Simulation summary

compound & space group & case & theory & remark & result & experiment \\
\hline
ordered GaSe$_{0.5}$S$_{0.5}$ & P$\bar{6}$m2 & -1.6% axial strain in the [1$\bar{1}$00] direction & MACE-MPA-0+D3(BJ) (machine-learned potential) & - & strain energy 1.809 meV/atom; σ$_{uniaxial}$ (tensile > 0) -1.549 GPa & - \\
PbSnCdSe$_{3}$ & I4mm & - & DFT (PBEsol) & - & atomic volume 25.9 A^3/atom & - \\
HfWCTi & R3m & - & MACE-MPA-0 (machine-learned potential) & - & bulk modulus B 161 GPa & - \\
Cu2NiSnSe4 & I-4 & +1.5% biaxial strain in the (110) plane & DFT (PBEsol) & - & DOS within ~0.2 eV of E$_{F}$ 0.705 states/eV per atom; strain energy 2.495 meV/atom; mean in-plane stress σ$_{∥}$ (positive = tensile) 1.277 GPa & - \\
GeSb2Te4 & - & sheet, +4% uniaxial strain along a shortest lattice vector & PET-OMat-S (machine-learned potential) & - & strain energy 5.913 meV/atom; 2D uniaxial stress σ (positive in tension) 2.056 N/m & - \\
L12 yttrium trialuminide & - & - & PET-OMat-S (machine-learned potential) & - & bulk modulus B 72 GPa & - \\
Si$_{2}$CGe & P3m1 & (0001) in-plane biaxial strain of -1.5% & DFT (PBE) & - & DOS within ~0.4 eV of E$_{F}$ 0.210 states/eV per atom; mean in-plane stress σ$_{∥}$ (positive = tensile) -3.505 GPa & - \\
NiPt & Pm$\bar{3}$m & - & EAM (force field) & doubtful: the cell is unstable against strain in DFT & bulk modulus B 207 GPa & - \\
Ni2GaAs & Pmc21 & +4.5% shear strain between [010] and [001] & LAK & - & DOS within ~0.2 eV of E$_{F}$ 0.340 states/eV per atom & - \\
BiNbO4 & Cmmm & - & DFT (PBEsol) & - & lattice constant a 7.182 Å; length of lattice vector b 7.274 Å; unit-cell edge length c 3.223 Å; mass density 7.218 g/cc; average nearest-neighbour interatomic distance 2.035 Å & BiNbO4 (phase not stated): density 7.297 g/cm³ (from XRD lattice parameters) \\
AuAlO2 & P3m1 & - & PBE+D3(BJ) & - & lattice constant a 2.996 Å; unit-cell edge length c 6.555 Å; mass density 8.338 g/cc; average nearest-neighbour interatomic distance 1.895 Å & - \\
InGaSeTe & R3m & -2.4% biaxial strain in the (0001) plane & HSE06@PBE & - & calculated bandgap 1.31 eV & - \\
δ-hafnium nitride & - & - & AM05 & - & bulk modulus B 294 GPa & bulk modulus 306 GPa (rock salt, from single-crystal elastic constants) \\
Ge2SnTiO6 & P4/mmm & - & vdW-DF-cx & - & harmonic mean of the directional hole effective masses 1.387 m₀ & - \\
CdI2-type magnesium bromide & - & (0001) in-plane biaxial strain of -1% & GW (G₀W₀@PBE) & - & calculated bandgap 6.54 eV & unstrained MgBr2 (P-3m1): band gap 8.2 eV \\
YScInN$_{3}$ & Imm2 & - & AM05 & doubtful: it includes the strain energy of another functional's geometry & E$_{f}$ -1.11 eV atom⁻¹ & - \\